Calculated properties

At the r²SCAN on r²SCAN+rVV10 geometries level, an N atom (bonded to 2 C and Zr, and to Zn of the surface) of intact adsorbed Zr(NMe2)4 on bare amorphous InGaZnO4 substrate (0.86 nm⁻² coverage) (remark: one small patch, and a learned potential made the glass; partly dissociated, with a bond stretched by over 18%) shows a ground-state Bader charge of N of -1.28 e, a Bader charge of N with the core hole (hole charge included) of -1.21 e and a screening electrons gained by the adsorbate with the core hole (Bader count, which overstates charge transfer) of 0.28. According to B3LYP-D4/C-PCM with 12 explicit outer waters, [Hf(OH)6]²⁻(aq) (octahedral coordination, spin singlet) (remark: a structure keeps a stray imaginary mode) has a mean Hf–O(hydroxido) bond length of 2.122 angstrom, a mean number of hydrogen bonds accepted from the solute by outer-shell water molecules of 4.7 and a mean number of hydrogen bonds donated to the solute by outer-shell water molecules of 11. At the HSE06 level, the S-vacancy defect in a free-standing MoS2 monolayer (2H, tensile strain εxx = εyy = 4%) (remark: such values missed their lab check) shows a charge-state transition level (0/1-) referenced to the VBM of 0.97 eV, a charge-state transition level (0/1-) under the CBM of 0.31 eV and a vacuum-aligned ε(0/-1) of -5.18 eV. According to RPBE, rock-salt SnAs has a cell parameter a of 5.8544 angstrom. Experimentally, it has a = 5.7 Å (rock salt). At the r2SCAN level, Si on Ge's site next to interstitial F in diamond-cubic Ge in Fd-3m (at the measured lattice, charge -1) (remark: such values missed their lab check; one k-point can split like atoms by about 0.3 eV) shows a mean initial-state Ge 2p binding energy shift of 3 atoms at 2.4 Å from the defect centre, relative to the pristine crystal of -0.48 eV, a mean initial-state Ge 2p binding energy shift of 3 atoms at 3.1 Å from the defect centre, relative to the pristine crystal of -0.26 eV, an initial-state Ge 2p BE shift vs. pristine bulk (one atom, 3.4 Å from defect center) of -0.46 eV, a mean initial-state Ge 2p binding energy shift of 3 atoms at 3.6 Å from the defect centre, relative to the pristine crystal of -0.23 eV, a mean initial-state Ge 2p binding energy shift of 4 atoms at 4.2 Å from the defect centre, relative to the pristine crystal of -0.22 eV and a mean initial-state Ge 2p binding energy shift of 3 atoms at 5.4 Å from the defect centre, relative to the pristine crystal of -0.27 eV. According to HSE06 on r²SCAN+rVV10 geometries, a free-standing (110) film of 6 cation layers cut from tetragonal (P42/nmc) HfO2 (indexed on a 3.6 × 3.6 × 5.2 Å cell, 1×2 cell, bare, held to its symmetry) (remark: not checked against measurements; keeps its phase only while its symmetry is held; the k-mesh can miss a band edge) has a mean ionization potential (IP) of the top and bottom surfaces of 8.86 eV, an average electron affinity (EA) of the top and bottom surfaces of 3.54 eV and a computed band gap (counting any surface states) of 5.31 eV. According to PBE0-D3(BJ), the gas-phase reaction BiH2(OEt) → BiH2 + OEt has a r(Bi-O), leaving ligand, reactant geometry of 2.063 angstrom, a total Wiberg-Mayer bond order to the leaving ligand of 0.77, a relaxed force constant of the bond that breaks of 272 N/m, a Bader charge of the leaving ligand in the reactant of -0.58 e and an electronic bond dissociation energy without fragment relaxation of 250 kJ mol⁻¹. According to rev-vdW-DF2//r²SCAN+rVV10, the reaction Hf(tfac)* + 3 F* → Hf vacancy + HfF3(tfac)(g) (tfac = trifluoroacetylacetonate) at a top Hf atom (originally bonded to 6 F) on (100) HfF4 surface (1.52 nm² surface cell) (remark: not checked against measurements) has a desorption energy of the etching product of 3.33 eV. According to DD-RSH-CAM, the Si_Al defect in rhombohedral LaAlO3 in R-3c, No. 167 (remark: a further charge may be stable; this method missed its lab check) has a most positive thermodynamically stable charge state of 1 e and a lowest thermodynamically stable charge state of 0.00 e. At the HSE06 level, near-interface N vacancy in Al2O3/GaN(0001) (3.5 Å inside GaN from its N-polar (000-1) interface with Al2O3 (interface 2), bonded to 4 Ga) (remark: one site in one model) shows a M_tot (spin) for charge state 0 of 1 μB, a nearest Ga–Ga spacing across the vacancy for q = 0 of 2.88 angstrom and a highest Hirshfeld atomic spin density, on Ga, q = 0 of 0.18 μB. At the transition-state theory on r²SCAN+rVV10 level, the reaction Ru(chd)(CO)3 → Ru(chd)(CO)2* + CO* (Ru(chd)(CO)3 = tricarbonyl(1,3-cyclohexadiene)ruthenium) on bare Pt(111) (1.07 nm² cell, gas at 10 Pa) (remark: this method missed its lab check on sticking probabilities; a lower path may exist; its electronic state is in doubt) shows a log10 of the reverse rate constant in s⁻¹ at 250 °C of 3.1 and a log10 of the reactive sticking probability at 250 °C of 0.0. According to LDA on rescaled PBEsol geometries, the (5 -1 1)-oriented surface of Al in Fm-3m, No. 225 (unreconstructed (100) vicinal) (remark: not checked against measurements) has a work function Φ of 4.36 eV.